Relaxed structures from a DFT study of these cases:
- a Si vacancy with 2 N in place of 2 C beside it near the interface of SiO2 on the polar faces of 4H-SiC
- a Si vacancy near the interface of SiO2 on the polar faces of 4H-SiC

They can include metastable forms and reference structures, such as a clean host or a free molecule. Learned potentials proposed many of the starting structures, and made any amorphous part.

A periodic cell (C89H8N2O63Si119, charge -2), relaxed in r2SCAN:
281
Lattice="11.0972 0 0 -0.4268 11.089 0 -0.8096 0.6209 25.9901" pbc="T T T"
C 4.061 4.633 0.509
C 4.934 1.63 0.649
C 3.17 7.623 0.63
C 7.961 1.04 0.738
C 0.973 5.299 0.731
C 6.157 6.86 0.703
C 8.274 9.026 0.702
C 10.851 0.109 0.764
C 1.886 2.38 0.759
C 10.014 3.05 0.784
C 7.033 3.888 0.78
C 9.183 6.065 0.816
C 0.184 8.287 0.804
C 5.304 9.813 0.784
C 2.318 10.558 0.761
Si 3.626 2.894 1.243
Si 2.755 5.851 1.183
Si 5.738 5.127 1.305
Si 4.878 8.084 1.343
Si 7.033 10.319 1.281
Si 1.46 0.66 1.386
Si 6.597 2.173 1.356
Si 0.607 3.577 1.39
Si 8.738 4.316 1.397
Si -0.225 6.583 1.442
Si 7.854 7.32 1.36
Si 1.896 8.816 1.354
Si 9.983 9.497 1.384
Si 4.035 11.039 1.371
Si 9.633 1.363 1.5
C 2.754 5.841 3.129
C 6.595 2.149 3.237
C 3.623 2.895 3.163
C 5.729 5.11 3.199
C 7.877 7.317 3.236
C 4.881 8.07 3.219
C 1.909 8.804 3.235
C 7.035 10.309 3.194
C 4.036 11.031 3.245
C 1.47 0.667 3.259
C 9.603 1.385 3.329
C 0.62 3.607 3.26
C 8.738 4.354 3.263
C -0.22 6.57 3.288
C 10 9.518 3.258
Si 2.342 4.122 3.831
Si 4.452 6.343 3.844
Si 6.172 0.427 3.873
Si 3.187 1.174 3.869
Si 0.212 1.893 3.929
Si 8.3 2.631 3.9
Si 5.311 3.385 3.855
Si 10.448 4.842 3.902
Si 7.44 5.592 3.866
Si 1.498 7.07 3.864
Si 9.584 7.802 3.9
Si 6.592 8.568 3.854
Si 3.612 9.301 3.885
Si 0.619 10.025 3.89
Si 8.727 10.748 3.909
C 5.316 3.38 5.747
C 2.346 4.121 5.728
C 7.446 5.593 5.748
C 4.461 6.347 5.74
C 1.498 7.071 5.747
C 6.593 8.563 5.744
C 6.172 0.415 5.756
C 3.187 1.168 5.763
C 0.203 1.896 5.794
C 8.299 2.63 5.772
C 10.447 4.848 5.771
C 9.588 7.804 5.774
C 3.617 9.297 5.773
C 0.621 10.029 5.771
C 8.724 10.753 5.781
Si 1.483 0.665 6.418
Si 9.581 1.394 6.4
Si 6.588 2.136 6.394
Si 3.614 2.891 6.401
Si 0.644 3.628 6.396
Si 8.732 4.361 6.388
Si 5.732 5.112 6.381
Si 2.767 5.841 6.4
Si -0.208 6.578 6.391
Si 7.868 7.325 6.382
Si 4.895 8.066 6.43
Si 1.91 8.798 6.408
Si 10.012 9.529 6.416
Si 7.015 10.275 6.415
Si 4.04 11.02 6.413
C 7.866 7.328 8.245
C 1.48 0.671 8.295
C 9.579 1.392 8.261
C 6.585 2.125 8.265
C 3.617 2.886 8.288
C 0.648 3.63 8.262
C 8.736 4.359 8.254
C 5.733 5.112 8.25
C 2.768 5.836 8.265
C -0.202 6.583 8.255
C 4.907 8.065 8.336
C 1.908 8.805 8.267
C 10.009 9.533 8.288
C 7.012 10.28 8.293
C 4.038 11.018 8.295
Si 9.175 6.117 8.85
Si 7.878 0.915 8.935
Si 1.912 2.403 8.937
Si 10.046 3.108 8.865
Si 6.996 3.857 8.857
Si 4.034 4.62 8.928
Si 1.072 5.352 8.939
Si 6.184 6.814 8.945
Si 0.211 8.304 8.93
Si 8.287 9.043 8.912
Si 2.335 10.512 8.926
Si -0.663 11.264 8.92
Si 4.883 1.652 8.959
Si 3.173 7.563 8.992
Si 5.312 9.8 8.985
C 10.052 3.089 10.718
C 6.991 3.835 10.699
C 9.18 6.121 10.69
N 6.36 6.64 10.68
N 5.365 10.044 10.726
C 7.894 0.918 10.836
C 1.912 2.41 10.835
C 4.057 4.639 10.821
C 1.05 5.316 10.835
C 3.033 7.531 10.759
C 0.155 8.317 10.806
C 8.222 9.03 10.795
C 2.349 10.515 10.803
C -0.67 11.268 10.802
C 4.874 1.665 10.874
Si 8.738 4.356 11.112
Si 1.488 0.663 11.413
Si 5.79 5.124 11.38
Si -0.24 6.562 11.403
Si 7.845 7.271 11.386
Si 1.928 8.762 11.42
Si 9.974 9.534 11.399
Si 6.962 10.279 11.437
Si 9.591 1.426 11.46
Si 6.611 2.159 11.452
Si 3.611 2.927 11.5
Si 0.603 3.621 11.466
Si 2.781 5.908 11.45
Si 4.051 10.978 11.462
C 8.741 4.342 12.835
C 1.475 0.675 13.27
C 5.816 5.109 13.265
C -0.285 6.537 13.305
C 7.875 7.273 13.284
C 1.874 8.799 13.308
C 9.995 9.563 13.261
C 6.997 10.281 13.326
C 9.587 1.457 13.435
C 6.622 2.18 13.378
C 0.567 3.626 13.422
C 2.782 5.866 13.364
C 4.027 10.977 13.379
C 3.583 2.928 13.458
C 4.915 8.078 13.696
Si 7.63 5.448 13.801
Si 9.583 7.813 13.834
Si 3.173 1.141 13.941
Si 8.354 2.882 13.883
Si 5.351 3.425 13.94
Si 10.198 4.8 13.856
Si 4.553 6.363 13.943
Si 1.43 7.077 13.9
Si 0.612 10.031 13.879
Si 8.712 10.781 13.917
Si 6.158 0.428 13.955
Si 0.229 1.876 13.997
Si 2.257 4.214 14.035
Si 6.597 8.52 14.007
Si 3.577 9.189 14.065
C 8.717 4.409 15.155
H 1.258 7.124 15.351
O 9.581 7.961 15.473
O 0.624 10.22 15.533
O 6.05 0.463 15.582
O 2.966 1.016 15.581
O 5.526 3.551 15.589
O 4.716 6.033 15.585
O 7.058 8.587 15.641
O 8.758 10.554 15.56
O 0.44 1.666 15.67
O 2.006 4.46 15.673
O 3.168 9.05 15.719
Si 8.544 9.035 16.124
Si 1.541 0.533 16.204
H 8.696 4.45 16.241
Si 5.168 4.82 16.524
Si 6.208 0.785 17.132
H 10.396 1.722 17.064
Si 2.422 5.108 17.099
O 2.47 6.722 17.137
Si 3.039 8.252 17.115
O 7.44 1.816 17.327
O 3.876 4.477 17.455
O 6.27 5.196 17.657
O 8.837 8.992 17.702
O 4.882 1.507 17.753
O 4.524 8.214 17.766
O 1.255 11.475 17.815
O 10.02 1.545 17.941
O 6.063 10.456 17.882
O 2.044 9.031 18.154
O 1.504 4.568 18.335
Si 8.613 2.167 18.374
O 8.74 3.786 18.54
Si 5.575 9.086 18.598
O 8.959 6.503 18.705
Si 8.409 8.021 18.91
Si 1.476 10.313 18.946
O 6.796 8.095 18.985
Si 4.546 2.223 19.167
Si 5.869 5.032 19.249
O 2.975 2.575 19.337
O 5.457 3.493 19.508
Si 8.695 5.1 19.484
Si 1.873 3.7 19.659
H 4.835 5.962 19.695
O 0.055 10.07 19.679
O 8.174 1.462 19.773
O 4.874 9.536 19.981
O 7.217 5.251 20.129
O 0.507 3.013 20.209
O 2.512 10.658 20.176
O 4.981 1.144 20.286
O 9.034 8.613 20.274
O 9.783 4.897 20.663
Si 4.069 10.746 20.659
Si 10.078 9.713 20.823
O 2.422 4.653 20.89
Si 8.66 1.184 21.279
Si -0.535 3.625 21.299
O 9.24 11.001 21.341
O 9.505 2.497 21.74
O 1.052 6.71 21.763
O -0.246 9.033 22.081
O 7.338 0.951 22.209
Si 1.644 5.255 22.182
O 4.524 10.657 22.219
O 0.394 4.236 22.507
Si 0.189 7.648 22.762
Si 5.616 11.522 23.061
O 9.963 6.802 23.209
O 2.527 5.511 23.518
O 5.208 1.563 23.832
O 8.836 4.46 24.102
O 1.139 7.928 24.051
O 4.108 3.7 24.228
O 9.767 2.031 24.322
O 5.076 5.991 24.313
O 3.933 8.181 24.273
O 6.672 8.249 24.283
O 2.389 10.118 24.339
O 8.708 10.376 24.337
O 6.164 10.656 24.299
O 0 11.236 24.336
O 2.617 1.585 24.372
Si 9.592 5.879 24.477
Si 3.676 5.176 24.617
Si 4.073 2.203 24.759
Si 5.318 7.513 24.83
Si 2.439 8.563 24.776
Si 7.313 9.673 24.842
Si 1.499 11.319 24.913
Si 9.633 11.625 24.894
Si 8.8 3.122 25.052
O 7.444 2.143 25.325
O -0.09 5.67 25.287
O 8.545 6.762 25.355
H 0.996 3.013 25.654
H 6.254 4.497 25.676
H -0.643 8.862 25.699
H 4.463 10.446 25.682

A periodic cell (C89H8N2O63Si119, charge -1, net moment 1 μB), relaxed in r2SCAN:
281
Lattice="11.0972 0 0 -0.4268 11.089 0 -0.8096 0.6209 25.9901" pbc="T T T"
C 4.062 4.633 0.509
C 4.933 1.631 0.65
C 3.171 7.624 0.63
C 7.961 1.04 0.738
C 0.973 5.3 0.73
C 6.158 6.861 0.703
C 8.276 9.026 0.702
C 10.852 0.11 0.764
C 1.887 2.381 0.76
C 10.014 3.05 0.785
C 7.033 3.888 0.78
C 9.184 6.066 0.816
C 0.185 8.288 0.805
C 5.305 9.814 0.785
C 2.319 10.558 0.76
Si 3.627 2.895 1.239
Si 2.756 5.852 1.177
Si 5.739 5.128 1.301
Si 4.878 8.084 1.339
Si 1.897 8.817 1.349
Si 7.034 10.319 1.277
Si 1.461 0.66 1.382
Si 6.597 2.173 1.353
Si 0.607 3.577 1.386
Si 8.739 4.316 1.393
Si -0.224 6.584 1.438
Si 7.854 7.32 1.357
Si 9.984 9.498 1.38
Si 4.035 11.04 1.368
Si 9.634 1.363 1.497
C 2.755 5.842 3.13
C 6.596 2.149 3.237
C 3.623 2.895 3.164
C 5.73 5.111 3.2
C 7.877 7.318 3.238
C 4.881 8.07 3.221
C 1.909 8.804 3.236
C 7.035 10.309 3.195
C 4.037 11.032 3.246
C 1.471 0.667 3.26
C 9.604 1.386 3.33
C 0.621 3.607 3.261
C 8.738 4.354 3.263
C -0.219 6.57 3.288
C 10.001 9.519 3.259
Si 5.312 3.385 3.85
Si 2.344 4.123 3.825
Si 4.453 6.343 3.837
Si 6.592 8.568 3.849
Si 6.173 0.427 3.869
Si 3.188 1.176 3.864
Si 0.213 1.894 3.924
Si 8.301 2.631 3.895
Si 10.448 4.842 3.896
Si 7.441 5.592 3.862
Si 1.499 7.07 3.857
Si 9.584 7.802 3.895
Si 3.613 9.302 3.879
Si 0.62 10.025 3.884
Si 8.728 10.749 3.904
C 5.317 3.38 5.747
C 2.348 4.122 5.731
C 7.447 5.594 5.748
C 4.461 6.348 5.743
C 1.497 7.072 5.746
C 6.593 8.563 5.748
C 6.173 0.416 5.757
C 3.189 1.17 5.763
C 0.205 1.896 5.795
C 8.301 2.63 5.771
C 10.447 4.848 5.771
C 9.588 7.805 5.773
C 3.617 9.298 5.775
C 0.623 10.03 5.773
C 8.726 10.754 5.781
Si 1.485 0.667 6.412
Si 9.583 1.395 6.395
Si 6.59 2.136 6.389
Si 3.617 2.892 6.396
Si 0.645 3.628 6.389
Si 8.733 4.36 6.383
Si 5.735 5.111 6.375
Si 2.766 5.841 6.388
Si -0.21 6.577 6.382
Si 7.869 7.324 6.377
Si 4.896 8.067 6.418
Si 1.909 8.798 6.395
Si 10.012 9.53 6.408
Si 7.017 10.278 6.41
Si 4.042 11.024 6.406
C 7.868 7.329 8.245
C 1.484 0.671 8.296
C 9.583 1.393 8.26
C 6.587 2.126 8.264
C 3.619 2.889 8.289
C 0.651 3.63 8.261
C 8.738 4.358 8.253
C 5.734 5.112 8.251
C 2.766 5.839 8.269
C -0.203 6.582 8.252
C 4.912 8.069 8.348
C 1.908 8.802 8.269
C 10.011 9.535 8.287
C 7.015 10.282 8.293
C 4.04 11.021 8.296
Si 9.174 6.115 8.844
Si 7.882 0.919 8.932
Si 1.916 2.404 8.934
Si 10.047 3.108 8.862
Si 7 3.855 8.854
Si 4.039 4.617 8.925
Si 1.065 5.348 8.925
Si 6.193 6.807 8.942
Si 3.184 7.566 8.928
Si 0.203 8.304 8.915
Si 8.29 9.044 8.908
Si 2.338 10.519 8.923
Si -0.661 11.266 8.917
Si 4.887 1.656 8.956
Si 5.319 9.814 8.982
C 10.061 3.094 10.718
C 6.996 3.834 10.699
C 9.181 6.122 10.687
N 6.351 6.644 10.682
N 5.363 10.038 10.728
C 7.898 0.92 10.835
C 1.918 2.414 10.836
C 4.065 4.637 10.825
C 1.059 5.332 10.828
C 2.984 7.515 10.755
C 0.173 8.308 10.799
C 8.232 9.029 10.792
C 2.358 10.521 10.806
C -0.663 11.269 10.802
C 4.88 1.668 10.875
Si 8.742 4.355 11.114
Si 1.488 0.672 11.419
Si 5.803 5.118 11.384
Si -0.246 6.561 11.409
Si 7.847 7.271 11.383
Si 9.979 9.539 11.401
Si 6.969 10.282 11.434
Si 9.595 1.428 11.463
Si 6.617 2.16 11.457
Si 3.617 2.92 11.509
Si 0.61 3.621 11.47
Si 2.78 5.847 11.488
Si 1.895 8.813 11.456
Si 4.061 10.99 11.469
C 8.742 4.341 12.837
C 1.475 0.676 13.272
C 5.818 5.106 13.265
C -0.288 6.537 13.306
C 7.871 7.271 13.276
C 1.868 8.803 13.32
C 9.996 9.562 13.261
C 6.994 10.28 13.318
C 9.587 1.456 13.437
C 6.623 2.18 13.382
C 0.568 3.627 13.422
C 2.779 5.861 13.376
C 4.028 10.978 13.382
C 3.585 2.927 13.464
C 4.9 8.073 13.651
Si 7.631 5.446 13.804
Si 9.576 7.814 13.836
Si 3.173 1.141 13.95
Si 8.354 2.882 13.888
Si 10.196 4.799 13.862
Si 4.557 6.354 13.948
Si 1.421 7.076 13.91
Si 0.604 10.04 13.894
Si 8.707 10.779 13.919
Si 6.16 0.429 13.962
Si 0.228 1.876 14.003
Si 5.354 3.424 13.95
Si 6.594 8.52 13.989
Si 2.253 4.204 14.053
Si 3.574 9.195 14.072
C 8.718 4.411 15.158
H 1.258 7.129 15.359
O 9.56 7.956 15.47
O 0.622 10.224 15.541
O 6.051 0.456 15.585
O 2.965 1.012 15.585
O 5.527 3.567 15.593
O 4.733 6.054 15.583
O 7.033 8.58 15.621
O 8.742 10.543 15.557
O 0.443 1.672 15.669
O 1.998 4.464 15.678
O 3.184 9.038 15.714
Si 8.517 9.026 16.126
Si 1.539 0.539 16.219
H 8.696 4.453 16.244
Si 5.172 4.836 16.533
Si 6.21 0.775 17.14
H 10.397 1.74 17.08
Si 2.414 5.112 17.11
O 2.461 6.727 17.126
Si 3.041 8.253 17.125
O 7.442 1.806 17.324
O 3.874 4.491 17.447
O 6.27 5.212 17.662
O 8.807 8.981 17.699
O 4.881 1.496 17.753
O 4.524 8.206 17.769
O 1.252 11.483 17.823
O 10.016 1.539 17.949
O 6.064 10.44 17.879
O 2.046 9.045 18.145
O 1.501 4.57 18.342
Si 8.608 2.163 18.381
O 8.734 3.784 18.533
Si 5.572 9.079 18.611
O 8.954 6.498 18.703
Si 8.4 8.012 18.918
O 6.787 8.084 19
Si 1.472 10.317 18.955
Si 4.548 2.218 19.167
O 2.979 2.579 19.328
Si 5.874 5.032 19.258
O 5.466 3.487 19.491
Si 8.698 5.095 19.485
Si 1.875 3.698 19.666
H 4.833 5.952 19.709
O 0.049 10.065 19.674
O 8.165 1.461 19.777
O 4.862 9.536 19.983
O 7.222 5.245 20.135
O 0.512 3.005 20.213
O 2.506 10.66 20.183
O 4.978 1.143 20.29
O 9.033 8.61 20.272
O 9.79 4.89 20.656
Si 4.063 10.747 20.667
Si 10.075 9.711 20.824
O 2.425 4.651 20.894
Si 8.658 1.182 21.282
Si -0.532 3.619 21.302
O 9.237 10.998 21.339
O 9.504 2.494 21.74
O 1.052 6.709 21.763
O -0.245 9.033 22.079
O 7.337 0.948 22.213
Si 1.644 5.254 22.184
O 4.522 10.656 22.225
O 0.395 4.234 22.508
Si 0.189 7.648 22.76
Si 5.616 11.521 23.066
O 9.964 6.802 23.209
O 2.526 5.513 23.52
O 5.209 1.562 23.836
O 8.834 4.462 24.104
O 1.138 7.929 24.051
O 4.109 3.701 24.23
O 9.768 2.032 24.322
O 5.079 5.99 24.315
O 3.934 8.181 24.273
O 6.675 8.247 24.284
O 2.392 10.12 24.34
O 8.709 10.375 24.338
O 6.163 10.655 24.305
O 0 11.235 24.337
O 2.615 1.588 24.373
Si 9.592 5.88 24.476
Si 3.677 5.177 24.614
Si 4.072 2.204 24.757
Si 5.319 7.513 24.827
Si 2.44 8.563 24.772
Si 7.314 9.672 24.84
Si 1.499 11.32 24.91
Si 9.633 11.625 24.891
Si 8.799 3.123 25.049
O 7.445 2.142 25.327
O -0.09 5.668 25.288
O 8.548 6.765 25.357
H 0.997 3.013 25.655
H 6.254 4.498 25.676
H -0.641 8.863 25.699
H 4.463 10.446 25.683

A periodic cell (C89H8N2O63Si119), relaxed in r2SCAN:
281
Lattice="11.0972 0 0 -0.4268 11.089 0 -0.8096 0.6209 25.9901" pbc="T T T"
C 4.064 4.634 0.51
C 3.174 7.624 0.63
C 7.964 1.04 0.739
C 4.935 1.632 0.651
C 0.976 5.301 0.73
C 6.161 6.862 0.704
C 8.279 9.026 0.704
C 10.854 0.11 0.764
C 1.89 2.381 0.761
C 10.017 3.05 0.786
C 7.036 3.889 0.781
C 9.187 6.066 0.817
C 0.188 8.288 0.806
C 5.307 9.814 0.787
C 2.321 10.559 0.761
Si 3.63 2.897 1.237
Si 2.759 5.852 1.174
Si 6.599 2.174 1.35
Si 5.741 5.129 1.298
Si 4.881 8.084 1.336
Si 1.901 8.818 1.347
Si 7.037 10.319 1.274
Si 1.463 0.66 1.38
Si 0.609 3.578 1.383
Si 8.741 4.316 1.391
Si -0.221 6.585 1.437
Si 7.857 7.321 1.355
Si 9.987 9.498 1.378
Si 4.037 11.04 1.366
Si 9.637 1.363 1.495
C 2.758 5.843 3.131
C 6.599 2.15 3.238
C 3.625 2.896 3.166
C 5.732 5.112 3.201
C 7.879 7.319 3.239
C 4.883 8.071 3.222
C 1.912 8.805 3.238
C 7.038 10.309 3.197
C 4.039 11.033 3.247
C 1.474 0.667 3.262
C 9.607 1.386 3.331
C 0.624 3.608 3.263
C 8.741 4.355 3.264
C -0.216 6.571 3.29
C 10.005 9.52 3.261
Si 5.315 3.386 3.846
Si 2.346 4.124 3.822
Si 4.456 6.343 3.833
Si 6.594 8.569 3.846
Si 6.176 0.428 3.865
Si 3.19 1.177 3.861
Si 0.216 1.894 3.921
Si 8.304 2.631 3.891
Si 10.45 4.843 3.892
Si 7.443 5.593 3.858
Si 1.502 7.071 3.853
Si 9.586 7.803 3.891
Si 3.615 9.303 3.876
Si 0.624 10.025 3.882
Si 8.731 10.75 3.901
C 5.319 3.381 5.748
C 2.35 4.125 5.735
C 7.449 5.594 5.75
C 4.464 6.349 5.746
C 1.5 7.073 5.749
C 6.175 0.417 5.758
C 3.191 1.171 5.765
C 0.208 1.897 5.796
C 8.303 2.631 5.772
C 10.45 4.849 5.771
C 9.59 7.806 5.774
C 6.594 8.564 5.752
C 3.62 9.299 5.778
C 0.627 10.029 5.777
C 8.729 10.754 5.783
Si 1.488 0.669 6.408
Si 9.585 1.396 6.389
Si 6.592 2.137 6.383
Si 3.62 2.893 6.391
Si 0.647 3.629 6.384
Si 8.735 4.36 6.377
Si 5.738 5.11 6.37
Si 2.77 5.844 6.383
Si -0.209 6.577 6.375
Si 7.871 7.324 6.371
Si 4.897 8.068 6.412
Si 1.913 8.798 6.391
Si 10.015 9.531 6.402
Si 7.019 10.28 6.404
Si 4.045 11.026 6.402
C 7.87 7.329 8.245
C 1.486 0.671 8.298
C 9.586 1.395 8.261
C 6.589 2.127 8.264
C 3.62 2.89 8.29
C 0.653 3.631 8.261
C 8.74 4.358 8.254
C 5.735 5.112 8.252
C 2.768 5.842 8.278
C -0.202 6.583 8.251
C 1.911 8.802 8.279
C 10.014 9.536 8.287
C 7.018 10.284 8.294
C 4.042 11.022 8.299
C 4.916 8.071 8.358
Si 7.003 3.855 8.848
Si 9.175 6.113 8.837
Si 7.885 0.922 8.925
Si 1.918 2.405 8.93
Si 10.049 3.109 8.857
Si 4.042 4.614 8.921
Si 1.063 5.348 8.916
Si 6.197 6.805 8.937
Si 3.188 7.566 8.928
Si 0.203 8.303 8.907
Si 8.293 9.045 8.899
Si 2.339 10.523 8.92
Si -0.659 11.268 8.912
Si 4.89 1.659 8.95
Si 5.323 9.82 8.978
C 10.064 3.099 10.718
C 6.998 3.833 10.697
C 9.184 6.121 10.685
N 6.35 6.646 10.682
N 5.365 10.036 10.733
C 7.9 0.926 10.832
C 1.92 2.414 10.837
C 4.066 4.636 10.826
C 1.06 5.34 10.824
C 2.982 7.513 10.792
C 0.182 8.303 10.797
C 8.239 9.03 10.788
C 2.359 10.524 10.808
C -0.662 11.271 10.802
C 4.881 1.67 10.877
Si 8.742 4.354 11.112
Si 1.485 0.676 11.418
Si 5.806 5.113 11.373
Si -0.247 6.561 11.41
Si 7.852 7.27 11.367
Si 9.982 9.547 11.4
Si 6.975 10.291 11.419
Si 9.596 1.431 11.462
Si 6.617 2.162 11.456
Si 3.615 2.916 11.509
Si 0.612 3.617 11.471
Si 2.781 5.828 11.503
Si 1.891 8.832 11.471
Si 4.063 10.997 11.462
C 8.735 4.341 12.836
C 1.468 0.677 13.273
C 5.811 5.104 13.255
C -0.296 6.537 13.308
C 7.863 7.27 13.262
C 1.851 8.806 13.328
C 9.99 9.562 13.261
C 6.985 10.278 13.305
C 9.579 1.455 13.439
C 6.618 2.179 13.384
C 0.559 3.626 13.422
C 2.765 5.851 13.384
C 4.021 10.976 13.382
C 3.579 2.926 13.469
C 4.872 8.063 13.681
Si 7.626 5.443 13.804
Si 9.569 7.815 13.835
Si 8.348 2.882 13.893
Si 10.187 4.797 13.866
Si 4.533 6.3 13.945
Si 1.406 7.074 13.919
Si 0.587 10.05 13.903
Si 8.701 10.78 13.919
Si 6.155 0.431 13.968
Si 3.162 1.144 13.954
Si 0.22 1.875 14.007
Si 5.348 3.419 13.954
Si 6.628 8.53 13.97
Si 2.238 4.191 14.066
Si 3.525 9.232 14.08
C 8.709 4.414 15.16
H 1.249 7.135 15.368
O 9.528 7.949 15.467
O 0.621 10.225 15.548
O 6.049 0.44 15.585
O 2.961 1.003 15.586
O 5.524 3.596 15.59
O 4.751 6.092 15.576
O 6.999 8.572 15.601
O 8.716 10.531 15.553
O 0.442 1.674 15.668
O 1.984 4.467 15.683
O 3.22 9.017 15.71
Si 8.489 9.018 16.13
Si 1.533 0.543 16.231
H 8.685 4.457 16.246
Si 5.177 4.862 16.539
Si 6.212 0.76 17.148
H 10.399 1.759 17.096
Si 2.402 5.115 17.12
O 2.451 6.732 17.116
Si 3.046 8.249 17.142
O 7.443 1.792 17.319
O 3.872 4.514 17.431
O 4.879 1.477 17.749
O 6.269 5.242 17.663
O 8.773 8.969 17.697
O 4.527 8.194 17.776
O 1.246 11.492 17.83
O 6.067 10.42 17.873
O 10.011 1.531 17.954
O 2.052 9.065 18.13
O 1.499 4.572 18.35
Si 8.603 2.158 18.386
O 8.726 3.78 18.521
Si 5.57 9.071 18.629
O 8.951 6.491 18.699
Si 8.392 7.999 18.93
O 6.778 8.071 19.02
Si 1.469 10.325 18.963
Si 4.552 2.213 19.162
O 2.987 2.587 19.312
Si 5.88 5.032 19.264
O 5.48 3.481 19.454
Si 8.703 5.086 19.484
Si 1.879 3.695 19.674
H 4.832 5.939 19.722
O 0.046 10.057 19.667
O 8.157 1.457 19.778
O 4.849 9.539 19.985
O 7.229 5.238 20.138
O 0.52 2.994 20.215
O 2.502 10.666 20.187
O 4.978 1.145 20.289
O 9.036 8.605 20.271
O 9.802 4.88 20.645
Si 4.059 10.752 20.677
Si 10.075 9.707 20.827
O 2.43 4.648 20.896
Si 8.656 1.178 21.285
Si -0.526 3.612 21.304
O 9.235 10.995 21.333
O 9.506 2.49 21.736
O 1.055 6.707 21.761
O -0.241 9.031 22.077
O 7.337 0.945 22.215
Si 1.647 5.253 22.187
O 4.521 10.659 22.23
O 0.399 4.23 22.508
Si 0.193 7.646 22.761
Si 5.618 11.521 23.072
O 9.967 6.801 23.208
O 2.528 5.515 23.522
O 5.213 1.564 23.84
O 8.836 4.463 24.105
O 1.141 7.929 24.051
O 4.111 3.701 24.23
O 9.77 2.033 24.321
O 5.082 5.99 24.317
O 3.938 8.182 24.273
O 6.68 8.246 24.284
O 2.396 10.121 24.34
O 8.712 10.376 24.337
O 6.164 10.653 24.309
O 0.003 11.234 24.337
O 2.617 1.589 24.374
Si 9.595 5.88 24.476
Si 3.68 5.178 24.614
Si 4.073 2.205 24.757
Si 5.324 7.513 24.825
Si 2.444 8.564 24.77
Si 7.318 9.671 24.84
Si 1.502 11.32 24.908
Si 9.636 11.626 24.889
Si 8.802 3.123 25.048
O 7.449 2.141 25.329
O -0.088 5.668 25.289
O 8.553 6.768 25.359
H 1 3.013 25.656
H 6.256 4.499 25.676
H -0.638 8.863 25.701
H 4.466 10.447 25.684
